r2SCAN meta-GGA gives monoclinic AgHgAsO₃ in Cc, #9 an atomic volume of 15.1 A^3/atom.